Task: estimate the DFT (r2SCAN) result for CdCa$_2$P$_2$ [Cmc2$_1$, #36].
Answer: longitudinal piezoelectric e constant maximised over direction 0.66 C/m2, maximum longitudinal piezoelectric strain constant 15.6 pC/N, largest shear piezoelectric strain coefficient 21.3 pC/N, hydrostatic piezoelectric strain coefficient (magnitude) 5.4 pC/N, largest longitudinal piezoelectric voltage constant 96.1 mV m/N and largest squared thickness coupling factor 4.3 %

Task: estimate the DFT (r2SCAN) result for CuAg$_2$PS$_4$ [I$\bar{4}$, #82].
Answer: longitudinal piezoelectric e constant maximised over direction 0.55 C/m2 and hydrostatic piezoelectric strain coefficient (magnitude) 0.0 pC/N

Task: estimate the DFT (r2SCAN) result for Nb2Ru3Si2 [R3m].
Answer: longitudinal piezoelectric e constant maximised over direction 0.77 C/m2, maximum longitudinal piezoelectric strain constant 3.2 pC/N, largest shear piezoelectric strain coefficient 5.0 pC/N, hydrostatic piezoelectric strain coefficient (magnitude) 0.8 pC/N, largest longitudinal piezoelectric voltage constant 7.3 mV m/N and largest squared thickness coupling factor 0.4 %

Task: estimate the DFT (r2SCAN) result for Zn$_4$CdO$_5$ [I$\bar{4}$m2, #119].
Answer: longitudinal piezoelectric e constant maximised over direction 1.10 C/m2, maximum longitudinal piezoelectric strain constant 11.3 pC/N, largest shear piezoelectric strain coefficient 22.5 pC/N, hydrostatic piezoelectric strain coefficient (magnitude) 0.0 pC/N, largest longitudinal piezoelectric voltage constant 103 mV m/N and largest squared thickness coupling factor 6.0 %

Task: estimate the r²SCAN+rVV10 and r²SCAN result for ZnIn2Te3Se [P1].
Answer: longitudinal piezoelectric e constant maximised over direction 0.20 C/m2, maximum longitudinal piezoelectric strain constant 4.6 pC/N, largest shear piezoelectric strain coefficient 7.9 pC/N, hydrostatic piezoelectric strain coefficient (magnitude) 0.4 pC/N, largest longitudinal piezoelectric voltage constant 44.8 mV m/N and largest squared thickness coupling factor 0.6 %

Task: estimate the DFT (r2SCAN) result for GaPOS$_3$ [P1, #1].
Answer: longitudinal piezoelectric e constant maximised over direction 0.20 C/m2, maximum longitudinal piezoelectric strain constant 4.9 pC/N, largest shear piezoelectric strain coefficient 12.7 pC/N, hydrostatic piezoelectric strain coefficient (magnitude) 2.9 pC/N, largest longitudinal piezoelectric voltage constant 85.1 mV m/N and largest squared thickness coupling factor 1.0 %

Task: estimate the r²SCAN and HSE06 result for BaIrTeO6 [P312].
Answer: longitudinal piezoelectric e constant maximised over direction 0.14 C/m2, maximum longitudinal piezoelectric strain constant 2.2 pC/N, largest shear piezoelectric strain coefficient 5.0 pC/N, hydrostatic piezoelectric strain coefficient (magnitude) 0.0 pC/N, largest longitudinal piezoelectric voltage constant 22.4 mV m/N and largest squared thickness coupling factor 0.1 %

Q: What does DFT (r2SCAN) give for ScP$_3$O$_9$ [Cc, #9]?
A: The longitudinal piezoelectric e constant maximised over direction is 0.15 C/m2, the maximum longitudinal piezoelectric strain constant is 2.1 pC/N, the largest shear piezoelectric strain coefficient is 2.6 pC/N, the hydrostatic piezoelectric strain coefficient (magnitude) is 2.8 pC/N, the largest longitudinal piezoelectric voltage constant is 38.4 mV m/N and the largest squared thickness coupling factor is 0.6 %.

Q: What does r²SCAN+rVV10 and r²SCAN give for Mg$_5$Te$_4$S [P3m1, #156]?
A: The longitudinal piezoelectric e constant maximised over direction is 0.41 C/m2, the maximum longitudinal piezoelectric strain constant is 10.3 pC/N, the largest shear piezoelectric strain coefficient is 15.3 pC/N, the hydrostatic piezoelectric strain coefficient (magnitude) is 0.9 pC/N, the largest longitudinal piezoelectric voltage constant is 138 mV m/N and the largest squared thickness coupling factor is 3.5 %.

Task: estimate the DFT (r2SCAN) result for Cu2CdSiS4 [Pmn21].
Answer: longitudinal piezoelectric e constant maximised over direction 0.36 C/m2, maximum longitudinal piezoelectric strain constant 3.9 pC/N, largest shear piezoelectric strain coefficient 6.1 pC/N, hydrostatic piezoelectric strain coefficient (magnitude) 0.6 pC/N, largest longitudinal piezoelectric voltage constant 45.3 mV m/N and largest squared thickness coupling factor 1.0 %

Q: What does r²SCAN+rVV10 and r²SCAN give for Au$_2$BaSiSeS$_3$ [P1, #1]?
A: The longitudinal piezoelectric e constant maximised over direction is 0.17 C/m2, the maximum longitudinal piezoelectric strain constant is 7.3 pC/N, the hydrostatic piezoelectric strain coefficient (magnitude) is 2.0 pC/N, the largest longitudinal piezoelectric voltage constant is 66.7 mV m/N, the largest squared thickness coupling factor is 0.5 % and the peak electromechanical coupling k² of the shear thickness mode is 1.7 %.

Q: What does DFT (r2SCAN) give for TiZr$_3$Pb$_4$O$_{12}$ [Cm, #8]?
A: The longitudinal piezoelectric e constant maximised over direction is 5.08 C/m2, the maximum longitudinal piezoelectric strain constant is 75.3 pC/N, the largest shear piezoelectric strain coefficient is 170 pC/N, the hydrostatic piezoelectric strain coefficient (magnitude) is 13.5 pC/N, the largest longitudinal piezoelectric voltage constant is 97.1 mV m/N and the largest squared thickness coupling factor is 27.0 %.

Task: estimate the DFT (r2SCAN) result for Cd5OS4 [I-4m2].
Answer: longitudinal piezoelectric e constant maximised over direction 0.50 C/m2, maximum longitudinal piezoelectric strain constant 10.4 pC/N, largest shear piezoelectric strain coefficient 19.0 pC/N, hydrostatic piezoelectric strain coefficient (magnitude) 0.0 pC/N, largest longitudinal piezoelectric voltage constant 110 mV m/N and largest squared thickness coupling factor 2.7 %

Task: estimate the DFT (r2SCAN) result for TaBiO$_4$ [Pnc2, #30].
Answer: longitudinal piezoelectric e constant maximised over direction 3.32 C/m2, maximum longitudinal piezoelectric strain constant 45.5 pC/N, largest shear piezoelectric strain coefficient 114 pC/N, hydrostatic piezoelectric strain coefficient (magnitude) 16.6 pC/N, largest longitudinal piezoelectric voltage constant 94.6 mV m/N and largest squared thickness coupling factor 22.2 %

Task: estimate the r²SCAN+rVV10 and r²SCAN result for AlScAg$_2$Te$_4$ [I$\bar{4}$, #82].
Answer: longitudinal piezoelectric e constant maximised over direction 0.07 C/m2, maximum longitudinal piezoelectric strain constant 3.7 pC/N, largest shear piezoelectric strain coefficient 10.2 pC/N, hydrostatic piezoelectric strain coefficient (magnitude) 0.0 pC/N, largest longitudinal piezoelectric voltage constant 42.6 mV m/N and largest squared thickness coupling factor 0.1 %

Q: What does DFT (r2SCAN) give for AlMnSi [I4mm, #107]?
A: The longitudinal piezoelectric e constant maximised over direction is 2.07 C/m2, the maximum longitudinal piezoelectric strain constant is 8.3 pC/N, the largest shear piezoelectric strain coefficient is 8.9 pC/N, the hydrostatic piezoelectric strain coefficient (magnitude) is 4.0 pC/N, the largest longitudinal piezoelectric voltage constant is 24.3 mV m/N and the largest squared thickness coupling factor is 4.1 %.

Task: estimate the r²SCAN+U and HSE06 result for MgTi4O8 [P1].
Answer: longitudinal piezoelectric e constant maximised over direction 1.22 C/m2, maximum longitudinal piezoelectric strain constant 34.4 pC/N, largest shear piezoelectric strain coefficient 56.8 pC/N, hydrostatic piezoelectric strain coefficient (magnitude) 1.6 pC/N, largest longitudinal piezoelectric voltage constant 156 mV m/N and largest squared thickness coupling factor 4.1 %

Task: estimate the DFT (r2SCAN) result for CrBa$_3$O$_6$ [Cmc2$_1$, #36].
Answer: longitudinal piezoelectric e constant maximised over direction 0.14 C/m2, maximum longitudinal piezoelectric strain constant 0.7 pC/N, hydrostatic piezoelectric strain coefficient (magnitude) 4.0 pC/N, largest longitudinal piezoelectric voltage constant 5.9 mV m/N, largest squared thickness coupling factor 0.2 % and peak electromechanical coupling k² of the shear thickness mode 0.1 %

Q: What does r²SCAN+rVV10 and r²SCAN give for C6H16Cl2N2O3 [P21]?
A: The longitudinal piezoelectric e constant maximised over direction is 0.08 C/m2, the largest squared thickness coupling factor is 0.4 %, the largest effective transverse piezoelectric coefficient of a clamped film is 0.18 C/m2 and the maximum energy harvesting figure of merit is 0.8 GPa.

Task: estimate the r²SCAN+U and HSE06 result for MoVO$_5$ [Cm, #8].
Answer: longitudinal piezoelectric e constant maximised over direction 2.33 C/m2, maximum longitudinal piezoelectric strain constant 11.9 pC/N, largest shear piezoelectric strain coefficient 26.0 pC/N, hydrostatic piezoelectric strain coefficient (magnitude) 10.2 pC/N, largest longitudinal piezoelectric voltage constant 63.7 mV m/N and largest squared thickness coupling factor 13.1 %

Task: estimate the r²SCAN+rVV10 and r²SCAN result for CdMg$_3$Te$_4$ [P$\bar{4}$m2, #115].
Answer: longitudinal piezoelectric e constant maximised over direction 0.15 C/m2, maximum longitudinal piezoelectric strain constant 4.1 pC/N, largest shear piezoelectric strain coefficient 7.5 pC/N, hydrostatic piezoelectric strain coefficient (magnitude) 0.0 pC/N, largest longitudinal piezoelectric voltage constant 58.2 mV m/N and largest squared thickness coupling factor 0.5 %

Task: estimate the DFT (r2SCAN) result for ScCuS$_2$ [P3m1, #156].
Answer: longitudinal piezoelectric e constant maximised over direction 0.51 C/m2, maximum longitudinal piezoelectric strain constant 4.9 pC/N, largest shear piezoelectric strain coefficient 9.1 pC/N, hydrostatic piezoelectric strain coefficient (magnitude) 1.5 pC/N, largest longitudinal piezoelectric voltage constant 28.1 mV m/N and largest squared thickness coupling factor 1.0 %

Q: What does r²SCAN+rVV10 and r²SCAN give for MgZnSe2 [I-42d]?
A: The longitudinal piezoelectric e constant maximised over direction is 0.18 C/m2, the maximum longitudinal piezoelectric strain constant is 2.9 pC/N, the largest shear piezoelectric strain coefficient is 5.8 pC/N, the hydrostatic piezoelectric strain coefficient (magnitude) is 0.0 pC/N, the largest longitudinal piezoelectric voltage constant is 41.8 mV m/N and the largest squared thickness coupling factor is 0.5 %.

Q: What does r²SCAN+rVV10 and r²SCAN give for GaScAg$_2$Se$_4$ [I$\bar{4}$, #82]?
A: The longitudinal piezoelectric e constant maximised over direction is 0.17 C/m2, the maximum longitudinal piezoelectric strain constant is 7.0 pC/N, the largest shear piezoelectric strain coefficient is 16.3 pC/N, the hydrostatic piezoelectric strain coefficient (magnitude) is 0.0 pC/N, the largest longitudinal piezoelectric voltage constant is 78.0 mV m/N and the largest squared thickness coupling factor is 0.4 %.

Task: estimate the DFT (r2SCAN) result for Ga$_3$InO$_6$ [Cm, #8].
Answer: longitudinal piezoelectric e constant maximised over direction 1.96 C/m2, maximum longitudinal piezoelectric strain constant 20.7 pC/N, largest shear piezoelectric strain coefficient 41.6 pC/N, hydrostatic piezoelectric strain coefficient (magnitude) 19.4 pC/N, largest longitudinal piezoelectric voltage constant 131 mV m/N and largest squared thickness coupling factor 17.7 %

Task: estimate the DFT (r2SCAN) result for BaHfSi3O9 [P-6c2].
Answer: longitudinal piezoelectric e constant maximised over direction 0.17 C/m2, maximum longitudinal piezoelectric strain constant 1.5 pC/N, largest shear piezoelectric strain coefficient 3.1 pC/N, hydrostatic piezoelectric strain coefficient (magnitude) 0.0 pC/N, largest longitudinal piezoelectric voltage constant 20.3 mV m/N and largest squared thickness coupling factor 0.2 %

Task: estimate the r²SCAN+rVV10 and r²SCAN result for InBi$_3$S$_6$ [R3m, #160].
Answer: longitudinal piezoelectric e constant maximised over direction 1.72 C/m2, maximum longitudinal piezoelectric strain constant 43.2 pC/N, largest shear piezoelectric strain coefficient 84.2 pC/N, hydrostatic piezoelectric strain coefficient (magnitude) 3.6 pC/N, largest longitudinal piezoelectric voltage constant 71.3 mV m/N and largest squared thickness coupling factor 7.2 %

Q: What does r²SCAN+rVV10 and r²SCAN give for AlTe [R3m, #160]?
A: The longitudinal piezoelectric e constant maximised over direction is 0.10 C/m2, the maximum longitudinal piezoelectric strain constant is 1.8 pC/N, the largest shear piezoelectric strain coefficient is 3.6 pC/N, the hydrostatic piezoelectric strain coefficient (magnitude) is 0.8 pC/N, the largest longitudinal piezoelectric voltage constant is 21.7 mV m/N and the largest squared thickness coupling factor is 0.2 %.

Task: estimate the DFT (r2SCAN) result for Sn$_2$Ca$_3$Sr [Pmc2$_1$, #26].
Answer: longitudinal piezoelectric e constant maximised over direction 0.17 C/m2, maximum longitudinal piezoelectric strain constant 4.2 pC/N, largest shear piezoelectric strain coefficient 7.9 pC/N, hydrostatic piezoelectric strain coefficient (magnitude) 0.8 pC/N, largest longitudinal piezoelectric voltage constant 18.7 mV m/N and largest squared thickness coupling factor 0.2 %

Task: estimate the DFT (r2SCAN) result for β-CaB$_4$O$_7$.
Answer: longitudinal piezoelectric e constant maximised over direction 1.11 C/m2, maximum longitudinal piezoelectric strain constant 3.8 pC/N, largest shear piezoelectric strain coefficient 6.0 pC/N, hydrostatic piezoelectric strain coefficient (magnitude) 6.0 pC/N, largest longitudinal piezoelectric voltage constant 40.3 mV m/N and largest squared thickness coupling factor 4.3 %

Q: What does r²SCAN+rVV10 and PBEsol+U give for In$_2$MnSe$_2$S$_2$ [C2, #5]?
A: The longitudinal piezoelectric e constant maximised over direction is 0.30 C/m2, the maximum longitudinal piezoelectric strain constant is 5.5 pC/N, the largest shear piezoelectric strain coefficient is 10.8 pC/N, the hydrostatic piezoelectric strain coefficient (magnitude) is 0.0 pC/N, the largest longitudinal piezoelectric voltage constant is 61.5 mV m/N and the largest squared thickness coupling factor is 1.4 %.

Q: What does PBEsol+U give for Rh$_5$InS$_8$ [F$\bar{4}$3m, #216]?
A: The longitudinal piezoelectric e constant maximised over direction is 0.15 C/m2, the maximum longitudinal piezoelectric strain constant is 1.9 pC/N, the largest shear piezoelectric strain coefficient is 3.4 pC/N, the hydrostatic piezoelectric strain coefficient (magnitude) is 0.0 pC/N, the largest longitudinal piezoelectric voltage constant is 12.8 mV m/N and the largest squared thickness coupling factor is 0.1 %.